Simulation summary

Task: estimate the DFT (r2SCAN) result for Pbcn-phase Hf0.5Zr0.5O2 with Mg and Ta substituting 6.25% and 12.5% of the cations, respectively (zero stress, one Hf13Zr13Ta4Mg2O64 special quasirandom structure (SQS)) (remark: not checked against measurements).
Answer: ΔE vs. Pca2_1 15.9 meV per formula unit

Q: What does r²SCAN+rVV10 give for a Pca2_1 ZrO2 (010) slab in vacuum (6 cation layers) (polar along c, bare 2×1 cell, Ti-doped (1 Ti for Zr per 54 Å² cell), dopants in the innermost layers) (remark: not checked against measurements)?
A: The mean doping-induced bond-vector change in cation layer 1 from the surface, averaged over both faces is 0.10 angstrom, the mean doping-induced bond-vector change in cation layer 2 from the surface, averaged over both faces is 0.19 angstrom and the mean doping-induced bond-vector change in cation layer 3 from the surface, averaged over both faces is 0.34 angstrom.

Q: What does r²SCAN+rVV10 give for the etch step (*N)2SiF2 + CH3F(g) → (*N)SiF3 + *N(CH3) (CH3F breaking the Si-N back bond; once the site has reacted with 1 HF; the site also has a dative bond to *NH2) on β-Si3N4(0001) surface with 6.0 F atoms and 6.0 NH groups per nm² (1.50 nm² surface cell)?
A: The μ⊥(TS) − μ⊥(initial surface) per cell, positive toward the vacuum is 0.49 e Å and the outward supercell dipole with surface-bound products minus that of the starting surface is 0.10 e Å.

Q: What does DFT (PBEsol) give for NbP in I41md, No. 109 (NbAs structure, under uniaxial tensile stress along [001])?
A: The true tensile stress σ at ε = 15% is 23.7 GPa, the true tensile stress σ at ε = 17.5% is 26.7 GPa, the true tensile stress σ at ε = 20% is 29.3 GPa, the true tensile stress σ at ε = 22.5% is 31.6 GPa, the true tensile stress σ at ε = 25% is 33.6 GPa and the true tensile stress σ at ε = 27.5% is 35.2 GPa.

Q: What does CCSD(T)//ωB97X-D3(BJ) give for the ligand redistribution Hf(CH3)3F(g) + Al(CH3)3(g) → Hf(CH3)4(g) + Al(CH3)2F(g) (remark: not checked against measurements)?
A: The molar reaction enthalpy ΔrH at T = 298 K is 37.5 kJ/mol.

Q: What does hybrid DFT (HSE06) give for a complex of the hydrogen interstitial and the tungsten vacancy in 2H-WSe2 in P63/mmc, No. 194 (2H polytype, at the measured lattice, charge -2, Cs but nearly C2v symmetry)?
A: The average distance between the defect H atom and 2 neighboring W atoms is 1.878 angstrom.

Q: What does LAK on r²SCAN geometries give for a Zn atom (bonded to 4 O; 3.71 Å from the defect) at an O vacancy with one H 2.4 Å away (charge -1; as H on metal; the missing O was bonded to 2 In, 1 Ga and 1 Zn; the metals nearest to the vacant site are In at 1.5 Å, In at 1.8 Å, Zn at 2.6 Å, Ga at 2.9 Å and Zn at 3.7 Å) in amorphous InGaZnO_x (In/Ga/Zn molar ratio 5/1/3) (remark: such values missed their lab check; a learned potential made the glass; it may ionize in a larger cell; metals trap two of the electrons, and in HSE06 such forms are almost never as stable as charge +1)?
A: The C_Q(⁶⁷Zn) is -12.8 MHz.

Task: estimate the hybrid DFT (HSE06) result for hafnium-site lutetium in monoclinic HfO2 (charge 0, spin 1/2, about C1 symmetry, nucleus: Hf with 7 O at 2.04 to 2.20 Å, 2.11 Å from the atom with the most spin) (remark: a lower, rearranged state exists; the isotropic part lacks core polarization).
Answer: smallest-magnitude principal value of the ¹⁷⁷Hf hyperfine tensor -18.5 MHz, ¹⁷⁷Hf principal hyperfine coupling constant (middle by magnitude) -19.8 MHz and ¹⁷⁷Hf principal hyperfine coupling constant (largest in magnitude) -21.5 MHz